Calculated properties

1. amorphous In-Zn-O with In:Zn = 1:2, O atom (bonded to 2 In and 2 Zn; 2.71 Å from the defect) at an O vacancy holding two H (charge 0; as two H on metals; the missing O was bonded to 1 In and 3 Zn; nearest metals Zn at 1.9 Å, Zn at 2.0 Å, In at 2.1 Å, Zn at 2.7 Å and Zn at 2.9 Å): LAK on r²SCAN geometries (remark: such values missed their lab check; a learned potential made the glass) nuclear quadrupole coupling constant C_Q of ¹⁷O -2.94 MHz
2. amorphous In-Ga-O with In:Ga = 1:5, O atom (bonded to 1 In and 2 Ga at 1.80 to 2.07 Å), defect-free, quenched sample 8: r²SCAN with semicore states (remark: such values missed their lab check; a learned potential made the glass) nuclear quadrupole coupling constant C_Q of ¹⁷O 4.97 MHz
3. amorphous In-Ga-O with In:Ga = 1:1, O atom (bonded to 1 In and 2 Ga; 3.10 Å from the defect) at an O vacancy holding one H (charge +1; as H on metal; the missing O was bonded to 2 In and 1 Ga; nearest metals Ga at 1.7 Å, In at 2.2 Å, In at 2.3 Å, In at 3.6 Å and In at 3.7 Å): r²SCAN (remark: such values missed their lab check; a learned potential made the glass) nuclear quadrupole coupling constant C_Q of ¹⁷O 3.78 MHz, asymmetry η<sub>Q</sub> of the quadrupole coupling tensor 0.31
4. amorphous In-Zn-O with In:Zn = 2:1, O atom (bonded to 3 In and 1 Zn at 2.11 to 2.39 Å), defect-free, quenched sample 7: r²SCAN with semicore states (remark: such values missed their lab check; a learned potential made the glass) nuclear quadrupole coupling constant C_Q of ¹⁷O 2.92 MHz
5. amorphous InGaZnO_x (In/Ga/Zn molar ratio 2/1/3), O atom (bonded to 1 In, 1 Ga and 2 Zn at 1.85 to 2.32 Å), defect-free, quenched sample 6: LAK on r²SCAN geometries (remark: such values missed their lab check; a learned potential made the glass) nuclear quadrupole coupling constant C_Q of ¹⁷O 2.57 MHz
6. amorphous InGaZnO_x (In/Ga/Zn molar ratio 3/1/1), O atom (bonded to 2 In and 2 Ga; 3.82 Å from the defect) at interstitial H (charge -1; as a hydroxyl; nearest metals Ga at 2.6 Å, Ga at 2.7 Å, In at 2.7 Å, In at 2.8 Å and In at 3.2 Å): r²SCAN (remark: such values missed their lab check; a learned potential made the glass; metals trap two of the electrons, and in HSE06 such forms are almost never as stable as charge +1) nuclear quadrupole coupling constant C_Q of ¹⁷O 4.74 MHz, asymmetry η<sub>Q</sub> of the quadrupole coupling tensor 0.44
7. amorphous InGaZnO_x (In/Ga/Zn molar ratio 1/2/1), O atom (bonded to 1 In and 2 Ga at 1.86 to 2.14 Å), defect-free, quenched sample 6: LAK on r²SCAN geometries (remark: such values missed their lab check; a learned potential made the glass) nuclear quadrupole coupling constant C_Q of ¹⁷O 5.04 MHz
8. amorphous In-Zn-O with In:Zn = 1:5, O atom (bonded to 1 In and 3 Zn; 2.98 Å from the defect) at an O vacancy holding one H (charge -1; as H on metal; the missing O was bonded to 1 In and 3 Zn; nearest metals Zn at 1.9 Å, Zn at 2.0 Å, Zn at 2.1 Å, In at 2.6 Å and Zn at 3.1 Å): HSE06 on r²SCAN geometries (remark: such values missed their lab check; a learned potential made the glass; metals trap two of the electrons, and in HSE06 such forms are almost never as stable as charge +1) nuclear quadrupole coupling constant C_Q of ¹⁷O -2.17 MHz
9. amorphous InGaZnO_x (In/Ga/Zn molar ratio 1/4/1), O atom (bonded to 1 In and 2 Ga at 1.85 to 2.11 Å), defect-free, quenched sample 3: LAK on r²SCAN geometries (remark: such values missed their lab check; a learned potential made the glass) nuclear quadrupole coupling constant C_Q of ¹⁷O 5.13 MHz
10. amorphous InGaZnO_x (In/Ga/Zn molar ratio 1/3/2), O atom (bonded to 1 Ga and 2 Zn; 3.02 Å from the defect) at an O vacancy holding one H (charge +1; as H on metal; the missing O was bonded to 2 Ga and 1 Zn; nearest metals Ga at 1.8 Å, Ga at 1.9 Å, Zn at 2.2 Å, Ga at 2.9 Å and Zn at 3.4 Å): HSE06 on r²SCAN geometries (remark: such values missed their lab check; a learned potential made the glass) nuclear quadrupole coupling constant C_Q of ¹⁷O 4.94 MHz
11. amorphous Ga-Zn-O with Ga:Zn = 2:1, O atom (bonded to 3 Ga; 2.72 Å from the defect) at interstitial H (charge -1; as H on metal; nearest metals Ga at 1.6 Å, Ga at 3.3 Å, Ga at 3.4 Å, Ga at 3.5 Å and Ga at 3.5 Å): r²SCAN (remark: such values missed their lab check; a learned potential made the glass; usually not the lowest form at this charge) nuclear quadrupole coupling constant C_Q of ¹⁷O 6.29 MHz, asymmetry η<sub>Q</sub> of the quadrupole coupling tensor 0.46
12. amorphous InGaZnO_x (In/Ga/Zn molar ratio 3/2/1), O atom (bonded to 1 In and 2 Ga; 2.99 Å from the defect) at interstitial H (charge -1; as a hydroxyl; nearest metals Ga at 2.5 Å, In at 2.7 Å, In at 2.9 Å, In at 2.9 Å and In at 3.0 Å): r²SCAN (remark: such values missed their lab check; a learned potential made the glass; it may ionize in a larger cell; metals trap two of the electrons, and in HSE06 such forms are almost never as stable as charge +1; includes a lasting rearrangement of the glass) nuclear quadrupole coupling constant C_Q of ¹⁷O 4.01 MHz, asymmetry η<sub>Q</sub> of the quadrupole coupling tensor 0.15
13. amorphous In-Ga-O with In:Ga = 3:1, O atom (bonded to 4 In; 3.01 Å from the defect) at an O vacancy holding one H (charge -1; as H on metal; the missing O was bonded to 4 In; nearest metals In at 1.7 Å, In at 2.3 Å, In at 2.4 Å, In at 2.7 Å and In at 3.2 Å): r²SCAN (remark: such values missed their lab check; a learned potential made the glass; it may ionize in a larger cell; metals trap two of the electrons, and in HSE06 such forms are almost never as stable as charge +1) nuclear quadrupole coupling constant C_Q of ¹⁷O 2.19 MHz, asymmetry η<sub>Q</sub> of the quadrupole coupling tensor 0.38
14. amorphous Ga-Zn oxide (Ga:Zn = 1:5), O atom (bonded to 4 Zn; 2.77 Å from the defect) at interstitial H (charge -1; as a hydroxyl; nearest metals Zn at 2.4 Å, Zn at 2.5 Å, Zn at 2.6 Å, Zn at 2.6 Å and Zn at 2.8 Å): HSE06 on r²SCAN geometries (remark: such values missed their lab check; a learned potential made the glass; it may ionize in a larger cell; metals trap two of the electrons, and in HSE06 such forms are almost never as stable as charge +1; includes a lasting rearrangement of the glass) nuclear quadrupole coupling constant C_Q of ¹⁷O 4.13 MHz
15. amorphous In-Ga oxide (In:Ga = 2:1), O atom (bonded to 2 In and 1 Ga; 1.99 Å from the defect) at interstitial H (charge -1; as a hydroxyl; nearest metals Ga at 2.6 Å, In at 2.7 Å, In at 2.7 Å, In at 2.8 Å and Ga at 3.0 Å): LAK on r²SCAN geometries (remark: such values missed their lab check; a learned potential made the glass; it may ionize in a larger cell; metals trap two of the electrons, and in HSE06 such forms are almost never as stable as charge +1; the sign means little, as η is near 1) nuclear quadrupole coupling constant C_Q of ¹⁷O -3.64 MHz
16. amorphous InGaZnO_x (In/Ga/Zn molar ratio 2/3/1), O atom (bonded to 2 Ga and 1 Zn; 3.13 Å from the defect) at interstitial H (charge -1; as a hydroxyl; nearest metals Zn at 2.3 Å, Ga at 2.5 Å, In at 2.7 Å, In at 3.0 Å and Ga at 3.1 Å): r²SCAN (remark: such values missed their lab check; a learned potential made the glass; it may ionize in a larger cell; metals trap two of the electrons, and in HSE06 such forms are almost never as stable as charge +1; includes a lasting rearrangement of the glass) nuclear quadrupole coupling constant C_Q of ¹⁷O 5.61 MHz, asymmetry η<sub>Q</sub> of the quadrupole coupling tensor 0.53
17. amorphous Ga2O3, O atom (neighbours Ga at 1.86 Å (which has 4 O), Ga at 1.92 Å (3 O), Ga at 1.92 Å (5 O); 3.08 Å from the defect) at an O vacancy holding one H (charge -1; as H on metal; the missing O was bonded to 3 Ga; nearest metals Ga at 1.5 Å, Ga at 1.8 Å, Ga at 2.2 Å, Ga at 3.3 Å and Ga at 3.4 Å): r²SCAN (remark: such values missed their lab check; a learned potential made the glass; metals trap two of the electrons) nuclear quadrupole coupling constant C_Q of ¹⁷O 5.08 MHz, asymmetry η<sub>Q</sub> of the quadrupole coupling tensor 0.48
18. amorphous In-Zn oxide (In:Zn = 1:1), O atom (bonded to 3 In and 1 Zn at 2.02 to 2.39 Å), defect-free, quenched sample 7: r²SCAN with semicore states (remark: such values missed their lab check; a learned potential made the glass) nuclear quadrupole coupling constant C_Q of ¹⁷O -2.36 MHz
19. amorphous InGaZnO_x (In/Ga/Zn molar ratio 3/1/2), O atom (bonded to 1 In, 1 Ga and 2 Zn; 2.83 Å from the defect) at an O vacancy with one H 3.6 Å away (charge -1; as H on metal; the missing O was bonded to 3 In and 1 Ga; the metals nearest to the vacant site are Zn at 1.5 Å, Ga at 1.6 Å, In at 2.5 Å, Zn at 2.8 Å and Zn at 3.5 Å): LAK on r²SCAN geometries (remark: such values missed their lab check; a learned potential made the glass; it may ionize in a larger cell; metals trap two of the electrons, and in HSE06 such forms are almost never as stable as charge +1) nuclear quadrupole coupling constant C_Q of ¹⁷O -2.05 MHz
20. amorphous InGaZnO_x (In/Ga/Zn molar ratio 2/1/2), O atom (bonded to 1 In and 2 Zn at 1.91 to 1.99 Å), defect-free, quenched sample 6: LAK on r²SCAN geometries (remark: such values missed their lab check; a learned potential made the glass) nuclear quadrupole coupling constant C_Q of ¹⁷O 4.76 MHz
21. amorphous In-Zn oxide (In:Zn = 5:1), O atom (bonded to 3 In and 1 Zn; to 4 In without the defect; 3.18 Å from the defect) at interstitial H (charge -1; as H on metal; nearest metals In at 1.9 Å, In at 1.9 Å, In at 3.2 Å, In at 3.2 Å and In at 3.5 Å): HSE06 on r²SCAN geometries (remark: such values missed their lab check; a learned potential made the glass; usually not the lowest form at this charge; includes a lasting rearrangement of the glass) nuclear quadrupole coupling constant C_Q of ¹⁷O 3.57 MHz
22. amorphous Ga-Zn-O with Ga:Zn = 5:1, O atom (bonded to 2 Ga and 1 Zn; 3.44 Å from the defect) at an O vacancy (charge +2; the missing O was bonded to 2 Ga and 1 Zn; nearest metals Ga at 1.6 Å, Ga at 2.4 Å, Zn at 2.8 Å, Ga at 3.4 Å and Ga at 3.6 Å): LAK on r²SCAN geometries (remark: such values missed their lab check; a learned potential made the glass) nuclear quadrupole coupling constant C_Q of ¹⁷O 5.61 MHz
23. amorphous Ga-Zn-O with Ga:Zn = 1:1, O atom (bonded to 3 Ga at 1.82 to 1.86 Å), defect-free, quenched sample 7: r²SCAN with semicore states (remark: such values missed their lab check; a learned potential made the glass) nuclear quadrupole coupling constant C_Q of ¹⁷O 5.42 MHz
24. amorphous InGaZnO_x (In/Ga/Zn molar ratio 4/1/1), O atom (bonded to 1 In, 1 Ga and 1 Zn; 3.66 Å from the defect) at interstitial H (charge -1; as a hydroxyl; nearest metals In at 2.6 Å, In at 2.7 Å, In at 2.8 Å, Zn at 3.2 Å and In at 3.2 Å): LAK on r²SCAN geometries (remark: such values missed their lab check; a learned potential made the glass; it may ionize in a larger cell; metals trap two of the electrons, and in HSE06 such forms are almost never as stable as charge +1) nuclear quadrupole coupling constant C_Q of ¹⁷O 5.24 MHz